r²SCAN-D4/SMD//B3LYP-D4 predicts that GaCl2(H2O)–NH2 + H2O (aqueous Ga–N cleavage, GaN cluster model) (hydrolysis in pure water, 3 additional explicit water molecules) (remark: this method missed its lab check; the change with temperature is unreliable; the metal has fewer neighbors than in many solids, so may react far more easily than its film; the metal may hold too few waters; ωB97M-V's barriers on metals are below measured ones) has a log10(k_Eyring/s⁻¹) per bond at 80 °C in pure water of 5.0 and a log10(k_Eyring/s⁻¹) per bond at 160 °C in pure water of 5.1.
ωB97M-V/C-PCM//B3LYP-D4 predicts that the aqueous oxidation of the Ge-H bond of GeH3-H by H2O2 (3 further explicit waters, etchant at 1 mol/L, one-step oxidation) (remark: this method missed its lab check; the change with temperature is unreliable; B3LYP-D4 and ωB97M-V disagree, so the saddle may be misplaced; probably too high, as this functional overestimates saddles with a long O-O bond; ωB97M-V's barriers for Ge and SiGe are far above those from measured etch rates) has a base-10 logarithm of the per-bond Eyring rate in s⁻¹ at 80 °C and an etchant concentration of 1 mol L⁻¹ of -14.2.
LC-ωPBE-D3(BJ)/SMD//B3LYP-D4 predicts that the aqueous cleavage of the Si-N bond of Si(NH2)2F-NHSiH3 (a cluster model of silicon nitride) by HF (2 further explicit waters, etchant at 1 mol/L, associative path) (remark: this method missed its lab check; the change with temperature is unreliable; probably overstates the barrier, as another protonated group would leave first; ωB97M-V's Si-N barriers are far below those from measured etch rates) has a base-10 logarithm of the per-bond Eyring rate in s⁻¹ at 80 °C and an etchant concentration of 1 mol L⁻¹ of 4.2.
PBE0-D3(BJ)/SMD//B3LYP-D4 gives the aqueous cleavage of the Si-O bond of SiF2-O in the ring SiF2O(SiH2O)4 (a cluster model of SiO2) by HF with H3O⁺ (associative mechanism, 3 additional explicit waters, preformed etchant complex at 1 mol/L) (remark: this method missed its lab check; the change with temperature is unreliable) a per-bond log10 TST rate (rate in s⁻¹) for 1 M preassociated etchant at T = 80 °C of 2.9.